{"compound": "MgAg6Au", "space_group": "P4/mmm", "method": "r2SCAN meta-GGA", "zz component of the Mg electric-field-gradient tensor in its principal axis system [×10²¹ V/m²]": -0.28, "EFG asymmetry parameter η at the Mg site": 0.00, "magnitude of CQ(Mg) [MHz]": 1.36, "highest-frequency Mg NQR line [MHz]": 0.408}